Simulation summary

## 3C-carborundum (F-43m, #216), Cu-for-Si substitution, 3C polytype, charge -1, spin 1, about C3v symmetry, nucleus: C with 4 Si at 1.88 to 1.90 Å, 4.77 Å from the atom with the most spin, mean of 6 alike
HSE06 results
¹³C Fermi contact term a: 6.56 MHz
axial component b of the carbon-13 hyperfine tensor (A∥ = a + 2b): 1.63 MHz
net unpaired spin inside the atomic Voronoi polyhedron: 0.029 electrons
atomic s spin population ρ_s (PAW sphere): 0.002 electrons
p contribution to the site's PAW-sphere spin magnetisation: 0.017 electrons

## diamond (carbon), B at a substitutional site next to Al at a substitutional site, charge +1, spin 1/2, about Cs symmetry, nucleus: C with 4 C at 1.50 to 1.56 Å, 1.5 Å from the atom with the most spin, mean of 2 alike
r²SCAN on HSE06 geometries results
remark: probably depends on the cell's size; in a test radical the isotropic part was over 25% off the all-electron value
¹³C Fermi contact term a: -4.41 MHz
axial component b of the carbon-13 hyperfine tensor (A∥ = a + 2b): 3.04 MHz